DFT results

Formula; Space group; Case; Method; Remark; Result
amorphous Hf0.5Zr0.5O2 on an amorphous SiO2 substrate; -; "O atom (bonded to 2 Si at 1.70 to 1.71 Å and 1 Zr at 2.36 Å; 1.4 Å into the amorphous SiO2 from the interface) in a stack"; HSE06 ΔSCF; "atoms' shifts narrowly missed their lab check; one small model of the interface; includes this model's interface dipole"; O 1s chemical shift from the average binding energy in the bulk-like region of the amorphous Hf0.5Zr0.5O2 2.32 eV
amorphous InGaZnO4 of low density (5.24 g/cm³); -; O atom (neighbours Ga at 1.85 Å (which has 4 O), Ga at 1.91 Å (5 O), Ga at 1.92 Å (4 O)), defect-free, quenched sample 2; HSE06 ΔSCF on r2SCAN geometries; "not checked against measurements; a learned potential made the glass"; O 1s core-level shift (CLS) from the mean O binding energy in the pristine film 0.71 eV
nitrided SiO2 on the (0001) and (000-1) faces of 4H-SiC; -; "O atom (bonded to 2 Si at 1.58 to 1.71 Å with an angle of 131°; 2.6 Å from the defect's centre; 0.9 Å into the amorphous SiO2 from the interface at the Si face (0001) of 4H-SiC) at an O vacancy (charge +2; 0.9 Å into the amorphous SiO2 from the interface at the Si face (0001) of 4H-SiC) in a stack"; r2SCAN ΔSCF on HSE06 geometries; "atoms' shifts narrowly missed their lab check; one small model of the interface"; O 1s binding energy shift relative to the average inside the defect-free amorphous SiO2 1.47 eV
HfSiO4; I41/amd; P on Si's site, charge +1, atom: O with 1 P at 1.54 Å and 2 Hf at 2.21 to 2.35 Å, 1.5 Å from the defect; PBEsol ΔSCF on r2SCAN geometries; such values missed their lab check; O 1s core-electron binding energy shift (ΔCEBE) relative to the pristine lattice 1.32 eV
amorphous Ga-Zn oxide (Ga:Zn = 1:1); -; "hydroxyl's O at interstitial H (charge -1; with two electrons trapped on metals)"; HSE06 ΔSCF on r2SCAN geometries; "a learned potential made the glass; without the cell's charged background, about 0.2 eV higher per unit of positive charge; some sites may ionize in a larger cell; most sites include a lasting rearrangement of the glass; most sites are probably less stable than at charge +1"; "avg. ΔBE(O 1s) (8 sites, vs. mean O BE of the defect-free film) 0.87 eV; ΔBE(O 1s) relative to the O mean in the defect-free film (min of 8 sites) 0.38 eV; maximum ΔE_B(O 1s) over 8 sites, referenced to the mean for O in the defect-free film 1.21 eV"
amorphous InGaZnO_x (In/Ga/Zn molar ratio 5/1/6); -; "O atom (neighbours Zn at 2.00 Å (which has 5 O), In at 2.16 Å (6 O), In at 2.20 Å (6 O), In at 2.21 Å (6 O); 3.61 Å from the defect) at an O vacancy holding one H (charge -1; as H on metal; the missing O was bonded to 4 In; nearest metals In at 1.7 Å, In at 2.2 Å, In at 2.3 Å, In at 2.6 Å and In at 3.7 Å)"; r2SCAN ΔSCF; "not checked against measurements; a learned potential made the glass; it may ionize in a larger cell; metals trap two of the electrons, and in HSE06 such forms are almost never as stable as charge +1; without the cell's charged background, about 0.2 eV higher per unit of positive charge"; O 1s core-level shift (CLS) from the mean O binding energy in the pristine film -0.54 eV
bixbyite In2O3; -; substitutional Zr on the In site neighboring an O self-interstitial, charge +1, on the In site with 6 O at 2.13 to 2.23 Å, atom: O with 1 O at 1.48 Å, 1 Zr at 2.09 Å and 1 In at 2.13 Å, part of the defect; PBEsol ΔSCF on r2SCAN geometries; such values missed their lab check; O 1s core-electron binding energy shift (ΔCEBE) relative to the pristine lattice 2.47 eV
amorphous In-Zn mixed oxide with a molar In-to-Zn ratio of 1:5; -; "O atom (of a hydroxyl; neighbours Zn at 2.00 Å (which has 3 O), Zn at 2.01 Å (4 O), Zn at 2.02 Å (4 O); H at 1.021 Å; 1.02 Å from the defect) at interstitial H (charge -1; as a hydroxyl; nearest metals Zn at 2.4 Å, Zn at 2.5 Å, Zn at 2.5 Å, Zn at 2.6 Å and Zn at 2.7 Å)"; LAK ΔSCF on r2SCAN geometries; "a learned potential made the glass; metals trap two of the electrons, and in HSE06 such forms are almost never as stable as charge +1; includes a lasting rearrangement of the glass; without the cell's charged background, about 0.2 eV higher per unit of positive charge"; O 1s core-level shift (CLS) from the mean O binding energy in the pristine film 1.00 eV
amorphous InGaZnO_x (In/Ga/Zn molar ratio 4/1/1); -; O atom (neighbours Ga at 1.82 Å (which has 4 O), In at 2.11 Å (6 O), In at 2.34 Å (6 O)), defect-free quenched configuration #3; LAK ΔSCF on r2SCAN geometries; "not checked against measurements; a learned potential made the glass"; O 1s core-level shift (CLS) from the mean O binding energy in the pristine film -0.15 eV
amorphous In-Zn mixed oxide with a molar In-to-Zn ratio of 2:1; -; "O atom (of a hydroxyl; neighbours Zn at 2.04 Å (which has 4 O), In at 2.21 Å (6 O), In at 2.27 Å (5 O); H at 0.981 Å; 0.98 Å from the defect) at interstitial H (charge +1; as a hydroxyl; nearest metals Zn at 2.4 Å, Zn at 2.5 Å, In at 2.6 Å, In at 2.7 Å and In at 2.9 Å)"; HSE06 ΔSCF on r2SCAN geometries; "a learned potential made the glass; without the cell's charged background, about 0.2 eV higher per unit of positive charge"; O 1s core-level shift (CLS) from the mean O binding energy in the pristine film 2.30 eV
ordered Hf0.5Zr0.5O2; Pc, monoclinic; substitutional Y on the Hf site neighboring a vacant O site, polar orthorhombic phase, Hf and Zr in alternate (001) planes, charge +1, on the O site with 2 Hf at 2.04 to 2.13 Å and 1 Zr at 2.17 Å, atom: O with 2 Zr at 2.12 to 2.24 Å, 1 Hf at 2.17 Å and 1 Y at 2.27 Å, 2.3 Å from the defect; HSE06 ΔSCF on r2SCAN geometries; such values missed their lab check; "ΔE_B(O 1s) relative to the same site in the perfect lattice -0.16 eV; ΔE_B(O 1s) relative to the perfect-crystal O site average 0.08 eV"
pristine tungsten (110) substrate; -; "O atom (in CO; bonded to C, and to W of the surface) of the adsorbed product of the step Ru(dmbd)(CO)3 → Ru(dmbd)(CO)2* + CO* (dmbd = 2,3-dimethylbutadiene), areal coverage of 0.88 per square nanometer"; PBEsol ΔSCF on r2SCAN+rVV10 geometries; "not checked against measurements; the product may have lower forms"; ΔBE(O 1s) vs. O bonded to C in Ru(dmbd)(CO)3(g) (adsorbate-free surface work function added) -3.02 eV
alpha-quartz SiO2; -; substitutional F on the O site neighboring substitutional Ge on the Si site, charge +1, atom: O with 1 Si at 1.65 Å and 1 Ge at 1.70 Å, 1.7 Å from the defect; PBEsol ΔSCF on r2SCAN geometries; such values missed their lab check; O 1s core-electron binding energy shift (ΔCEBE) relative to the pristine lattice 1.38 eV
amorphous In-Ga-Zn oxide (In:Ga:Zn = 5:1:3); -; "O atom (neighbours Zn at 1.97 Å (which has 4 O), In at 2.13 Å (5 O), In at 2.22 Å (4 O), In at 2.35 Å (6 O); 2.66 Å from the defect) at an O vacancy (charge 0; the missing O was bonded to 3 In and 1 Ga; nearest metals In at 2.0 Å, In at 2.1 Å, In at 2.3 Å, Ga at 2.6 Å and In at 3.5 Å)"; HSE06 ΔSCF on r2SCAN geometries; "not checked against measurements; a learned potential made the glass; it may ionize in a larger cell"; O 1s core-level shift (CLS) from the mean O binding energy in the pristine film -0.15 eV
NH2- and NH-covered beta-phase Si3N4(0001) (6.0 and 6.0 per nm², respectively); -; "O atom (in C2H4O; bonded to C, and to Si of the surface; accepting an H bond from N) of reacted MeCHO (turned into C2H6NO (with NH2 from the slab, on Si)), areal coverage of 0.67 per square nanometer"; PBEsol ΔSCF on r2SCAN+rVV10 geometries; "not checked against measurements; other products may be lower"; core-level O 1s binding-energy shift (relative to O bonded to C in gaseous MeCHO) -3.14 eV
monoclinic HfO2; P21/c, monoclinic; substitutional Au on the Hf site, charge +1, atom: O with 3 Hf at 2.06 to 2.12 Å, 2.8 Å from the defect; r2SCAN ΔSCF; such values missed their lab check; "ΔE_B(O 1s) relative to the same site in the perfect lattice -0.52 eV; ΔE_B(O 1s) relative to the perfect-crystal O site average -0.28 eV; initial-state O 1s binding-energy shift with respect to the corresponding site in the pristine crystal -0.52 eV; final-state term of the O 1s CLS (referenced to the equivalent site in the defect-free bulk) 0.00 eV"
clean (100) surface of silicon with p(2×2) ordering of buckled dimers; -; O atom (bonded to H and C) of intact adsorbed EtCOOH, areal coverage of 0.85 per square nanometer; PBEsol ΔSCF on r2SCAN+rVV10 geometries; not checked against measurements; core-level O 1s binding-energy shift (relative to O bonded to H and C in gaseous EtCOOH) -2.80 eV
Ga2O3 in the amorphous phase; -; O atom (neighbours Ga at 1.84 Å (which has 5 O), Ga at 1.86 Å (4 O), Ga at 1.97 Å (6 O)), defect-free quenched configuration #3; LAK ΔSCF on r2SCAN geometries; "not checked against measurements; a learned potential made the glass"; O 1s core-level shift (CLS) from the mean O binding energy in the pristine film -0.67 eV
amorphous Al2O3 on an amorphous SiO2 substrate; -; "O atom (bonded to 3 Al at 1.78 to 1.85 Å; 2.5 Å from the defect's centre; 0.7 Å into the amorphous Al2O3 from the interface) at interstitial H (charge -1; 0.3 Å into the amorphous SiO2 from the interface) in a stack"; r2SCAN ΔSCF on HSE06 geometries; "atoms' shifts narrowly missed their lab check; one small model of the interface; includes a wider rearrangement of the stack; atoms move off their sites"; O 1s binding energy shift relative to the average inside the defect-free amorphous Al2O3 -0.74 eV
Ge(001) with an overlayer of SiO2; -; "O atom (bonded to 2 Si at 1.62 to 1.63 Å with an angle of 142°; 5.1 Å into the amorphous SiO2 from the interface) in a stack"; r2SCAN ΔSCF on HSE06 geometries; "atoms' shifts narrowly missed their lab check; one small model of the interface"; O 1s chemical shift from the average binding energy in the bulk-like region of the amorphous SiO2 0.11 eV
amorphous In-Ga-Zn oxide (In:Ga:Zn = 1:1:2); -; O atom (neighbours Ga at 1.82 Å (which has 4 O), Zn at 1.89 Å (4 O), Zn at 2.03 Å (4 O)), defect-free, quenched sample 3; r2SCAN ΔSCF; "not checked against measurements; a learned potential made the glass"; O 1s core-level shift (CLS) from the mean O binding energy in the pristine film -0.56 eV
amorphous Al2O3 on an amorphous InGaZn4O7 substrate; -; "O atom (bonded to 2 Al at 1.84 to 1.94 Å and 2 Zn at 2.04 to 2.09 Å; 3.1 Å from the defect's centre; 0.1 Å into the amorphous Al2O3 from the interface) at C on O's site with added H (charge 0; spin moment 1 μB; 1.4 Å into the amorphous InGaZn4O7 from the interface) in a stack"; r2SCAN ΔSCF on HSE06 geometries; "atoms' shifts narrowly missed their lab check; one small model of the interface; the mean of any spin-split line; includes a wider rearrangement of the stack; a lower structure may be missing; includes this model's interface dipole"; O 1s binding energy shift relative to the average inside the defect-free amorphous InGaZn4O7 0.20 eV
amorphous InGaZnO_x (In/Ga/Zn molar ratio 2/1/2); -; "O atom (neighbours Ga at 1.78 Å (which has 4 O), Ga at 1.85 Å (4 O), In at 2.16 Å (6 O); 2.92 Å from the defect) at an O vacancy (charge +2; the missing O was bonded to 1 In and 2 Ga; nearest metals Ga at 2.6 Å, In at 2.7 Å, Ga at 2.8 Å, Zn at 3.3 Å and Ga at 3.3 Å)"; HSE06 ΔSCF on r2SCAN geometries; "not checked against measurements; a learned potential made the glass; without the cell's charged background, about 0.2 eV higher per unit of positive charge"; O 1s core-level shift (CLS) from the mean O binding energy in the pristine film 0.42 eV
Si(001) with an overlayer of SiO2; -; "O atom (bonded to 2 Si at 1.62 to 1.65 Å with an angle of 137°; 2.2 Å from the defect's centre; 1.9 Å into the amorphous SiO2 from the interface) at a Si dangling bond (backed by three O) with added Cl (charge 0; 2.9 Å into the amorphous SiO2 from the interface) in a stack"; HSE06 ΔSCF; "atoms' shifts narrowly missed their lab check; one small model of the interface"; O 1s binding energy shift relative to the average inside the defect-free amorphous SiO2 -0.33 eV